Computed values

| Compound | Case | Theory | Remark | Result |
|---|---|---|---|---|
| O-doped Σ3 (112)[1-10] symmetric tilt grain boundary of fcc Rh | substitutional at a Rh site 0.2 Å from the GB plane, one solute per 0.71 nm² | r²SCAN | this method missed its lab check; the solute relaxes over 1 Å off that site | segregation energy relative to an interstitial site in bulk Rh (negative = favorable segregation) -0.60 eV |
| H at the coherent Rh(111)/Ru(0001) interface | Γ = 1/0.75 atoms/nm², 1:1 interface supercell, twisted by 0°, Ru lattice strained -0.6% and -0.6% | RPBE | not checked against measurements; an idealized interface, with no sites tried inside the Ru | segregation energy at the most stable site, relative to an interstitial site in bulk Rh (negative = favorable segregation) -0.04 eV |
| C segregant at the Ta-terminated Rh(111)/WC-type TaN(0001) coincidence interface | areal solute density 1/1.00 nm⁻², commensurate 16:13 surface cells, θ = 13.9°, ε(TaN) = 1.5%, 1.5% | PBEsol | not checked against measurements; an idealized interface, with no sites tried inside the TaN | segregation energy at the most stable site, relative to an interstitial site in bulk Rh (negative = favorable segregation) -0.71 eV |
| N at the Rh(111)/β-Si3N4(0001) coincidence interface | areal solute density 1/1.56 nm⁻², commensurate 25:3 surface cells, θ = 30°, ε(Si3N4) = 2%, 2% | RPBE | not checked against measurements; an idealized interface, with no sites tried inside the Si3N4 | segregation energy at the most stable site, relative to an interstitial site in bulk Rh (negative = favorable segregation) -1.28 eV |
| interfacial O in the Rh(111)/bcc-Ta(110) coincidence-lattice supercell | one impurity atom per 0.75 nm² at the lowest-energy interstitial site, commensurate at 6:5 surface unit cells, relative rotation 19.5°, Ta slab under -0.4% and -2.4% strain | r²SCAN | not checked against measurements; an idealized interface, with no sites tried inside the Ta | segregation energy relative to an interstitial site in bulk Rh (negative = favorable segregation) -4.64 eV |
| B at the coincidence interface of Rh(111) with O-terminated α-quartz SiO2(0001) | one solute atom per 0.81 nm², matched at 13:4 surface cells, rotated by 13.9°, SiO2 strained by -1.5% and -1.5% | RPBE | not checked against measurements; an idealized interface, with no sites tried inside the SiO2 | segregation energy at the most stable site, relative to an interstitial site in bulk Rh (negative = favorable segregation) -1.91 eV |
| N at the Rh(111)/Ti(0001) coincidence interface | substituting for Rh 2.2 Å from the interface plane, towards the Ti, one solute atom per 1.00 nm², matched at 16:13 surface cells, rotated by 13.9°, Ti strained by 1.6% and 1.6% | r²SCAN | not checked against measurements; an idealized interface, with no sites tried inside the Ti; an atom of the other material was displaced; the solute relaxes over 1 Å off that site | segregation energy relative to an interstitial site in bulk Rh (negative = favorable segregation) -5.38 eV |